Simulation summary

compound; symmetry; functional; DOS near E_F (about ±0.4 eV) [states/eV per atom]
NbMoW4CN5; Pm; HSE06; 0.303